First-principles data

Within LDA, a $\mathrm{Zr_{Si}}^{0}$ center (site 2 of 2) in monoclinic SnZrGe$_{2}$Si$_{2}$N$_{8}$ [Pm] (28-atom cell, from the pure elements) is found to have a defect formation energy of 0.58 eV.

Within PBE, a $\mathrm{F_{i}}^{0}$ center in monoclinic PbSi$_{3}$O$_{8}$ [C2] (24-atom cell, from the pure elements) (remark: doubtful: it includes the strain energy of another functional's geometry) is found to have a defect formation energy of 0.06 eV.

Within optB88-vdW, a $\mathrm{Vac_{Ti}}^{0}$ center in orthorhombic TiMo$_{2}$Si$_{6}$ [C222] (36-atom cell, from the pure elements) (remark: doubtful: it includes the strain energy of another functional's geometry) is found to have a defect formation energy of 2.86 eV.

Within MACE-MPA-0 (machine-learned potential), a $\mathrm{S_{Se}}^{0}$ center in rhombohedral LiCrSSe [R3m] (28-atom cell, from the pure elements) is found to have a defect formation energy of -0.25 eV.

Within SevenNet-l3i5 (machine-learned potential), a $\mathrm{Ba_{Zr}}^{0}$ center in cubic BaZrO$_{3}$ [Pm$\bar{3}$m] (35-atom cell, from the pure elements) is found to have a defect formation energy of 8.96 eV.

A $\mathrm{Se_{i}}^{0}$ center in trigonal ordered WSe$_{1.75}$Te$_{0.25}$ [P3m1] (36-atom cell, from the pure elements) was studied in rev-vdW-DF2 (remark: doubtful: it includes the strain energy of another functional's geometry), where its defect formation energy equals 2.62 eV.

A $\mathrm{Vac_{Pt}}^{0}$ center in cubic TiPtSi [F$\bar{4}$3m] (24-atom cell, from the pure elements) was studied in WC (remark: doubtful: it includes the strain energy of another functional's geometry), where its defect formation energy equals 3.89 eV.

Within TPSS, a neutral Pt-on-Se antisite (next to 2 Pd and 1 Se) in PtPdSe2S2 [P-1] (24-atom cell, from the pure elements) (remark: doubtful: it includes the strain energy of another functional's geometry) is found to have a defect formation energy of 1.59 eV.

Within PBEsol, a $\mathrm{As_{Cu}}^{0}$ center in tetragonal ZrCuSiAs [P4/nmm] (32-atom cell, from the pure elements) is found to have a defect formation energy of 2.46 eV.

A $\mathrm{H_{i}}^{0}$ center in orthorhombic ordered Sn$_{0.75}$Ge$_{0.25}$O$_{2}$ [Pmmm] (24-atom cell, from the pure elements) was studied in PBEsol+D3(BJ) (remark: doubtful: it includes the strain energy of another functional's geometry), where its defect formation energy equals 0.25 eV.

Within revPBE, a neutral H interstitial in AgInCr2O8 [I-4] (24-atom cell, from the pure elements) (remark: doubtful: it includes the strain energy of another functional's geometry) is found to have a defect formation energy of -0.35 eV.

Within optB88-vdW, a neutral O interstitial in Al3GaN4 [Pm-3m] (32-atom cell, from the pure elements) (remark: doubtful: it includes the strain energy of another functional's geometry) is found to have a defect formation energy of 1.77 eV.

Within RPBE, a $\mathrm{H_{i}}^{0}$ center in tetragonal NaHF$_{2}$ [I4/mcm] (32-atom cell, from the pure elements) (remark: doubtful: it includes the strain energy of another functional's geometry) is found to have a defect formation energy of 5.52 eV.

Within PET-MAD-S 1.6 (machine-learned potential), a $\mathrm{Vac_{Al}}^{0}$ center in orthorhombic Ba$_{3}$Al$_{2}$Si$_{2}$ [Immm] (35-atom cell, from the pure elements) is found to have a defect formation energy of 1.43 eV.

Within vdW-DF, a $\mathrm{C_{i}}^{0}$ center in rhombohedral TiC [R$\bar{3}$m] (under +3% of biaxial strain in the (111) plane, 32-atom cell, C-rich) (remark: doubtful: it includes the strain energy of another functional's geometry) is found to have a defect formation energy of 3.47 eV.

Within SevenNet-0 (machine-learned potential), a $\mathrm{Vac_{C}}^{0}$ center in rhombohedral Ti$_{2}$CN [R$\bar{3}$m] (28-atom cell, from the pure elements) is found to have a defect formation energy of 1.08 eV.

A neutral N vacancy (site 1 of 6) in La3Sc2InN6 [P3m1] (36-atom cell, from the pure elements) was studied in MACE-MPA-0 (machine-learned potential), where its defect formation energy equals 1.03 eV.

Within PBEsol, a neutral As vacancy (next to 3 Al and 1 Ga) in GaAlNAs [P3m1] (32-atom cell, from the pure elements) (remark: doubtful: it includes the strain energy of another functional's geometry) is found to have a defect formation energy of 1.26 eV.

Within PET-OMat-S (machine-learned potential), a $\mathrm{Vac_{S}}^{0}$ center in polydymite (Ni$_{3}$S$_{4}$) (28-atom cell, Ni-rich) is found to have a defect formation energy of 0.73 eV.

Within rev-vdW-DF2, a $\mathrm{W_{Mo}}^{0}$ center (next to 3 S and 3 Te) in trigonal WMoS$_{2}$Te$_{2}$ [P3m1] (36-atom cell, from the pure elements) is found to have a defect formation energy of 0.41 eV.

Within PBEsol, a $\mathrm{Ga_{In}}^{0}$ center in monoclinic InGa$_{2}$As$_{3}$ [Cm] (under +0.8% of biaxial strain in the (10-10) plane ({211} on the underlying cubic axes), 24-atom cell, from the pure elements) is found to have a defect formation energy of -0.29 eV.

A $\mathrm{Al_{As}}^{0}$ center (site 3 of 4) in rhombohedral Ga$_{5}$AlAs$_{6}$ [R3] (48-atom cell, from the pure elements) was studied in PBE, where its defect formation energy equals 2.74 eV.

Within PET-OMat-S+D3(BJ) (machine-learned potential), a $\mathrm{Vac_{Ti}}^{0}$ center (site 1 of 3) in monoclinic ordered Hf$_{0.25}$Ti$_{0.75}$O$_{2}$ [P2] (24-atom cell, from the pure elements) is found to have a defect formation energy of 15.25 eV.

Within r2SCAN, a neutral Ca vacancy in calcite CaCO3 [R-3c] (40-atom cell, from the pure elements) is found to have a defect formation energy of 10.89 eV.

Within PW91, a $\mathrm{Vac_{La}}^{0}$ center in tetragonal LaMn$_{2}$Ge$_{2}$ [I4/mmm] (25-atom cell, from the pure elements) (remark: doubtful: it includes the strain energy of another functional's geometry) is found to have a defect formation energy of 3.84 eV.

A $\mathrm{Vac_{Ti}}^{0}$ center in rhombohedral TiTaCN [R3m] (28-atom cell, from the pure elements) was studied in rev-vdW-DF2 (remark: doubtful: it includes the strain energy of another functional's geometry), where its defect formation energy equals 4.16 eV.

Within MACE-MPA-0 (machine-learned potential), a $\mathrm{Vac_{Si}}^{0}$ center (site 4 of 5) in trigonal ordered Ge$_{0.375}$Si$_{0.625}$ [P3m1] (32-atom cell, Si-rich) is found to have a defect formation energy of 2.77 eV.

A $\mathrm{In_{Ga}}^{0}$ center in triclinic ordered In$_{0.75}$Ga$_{0.25}$P [P1] (32-atom cell, from the pure elements) was studied in MACE-MPA-0+D3(BJ) (machine-learned potential), where its defect formation energy equals 0.35 eV.

A neutral C-on-N antisite in HfNbCN [R3m] (28-atom cell, from the pure elements) was studied in PBEsol, where its defect formation energy equals 1.55 eV.

Within PET-MAD-S 1.6 (machine-learned potential), a $\mathrm{Vac_{W}}^{0}$ center (next to 2 Mo and 6 W) in monoclinic W$_{6}$Mo [C2/m] (28-atom cell, W-rich) is found to have a defect formation energy of 3.24 eV.

A $\mathrm{Si_{C}}^{0}$ center (next to 1 Hf and 3 Si) in trigonal HfSiC$_{2}$ [P3m1] (32-atom cell, from the pure elements) was studied in PET-OMAD-S (machine-learned potential), where its defect formation energy equals 1.27 eV.

A neutral Mo vacancy in WMoO4 [P-6m2] (24-atom cell, from the pure elements) was studied in LDA (remark: doubtful: it includes the strain energy of another functional's geometry), where its defect formation energy equals 6.75 eV.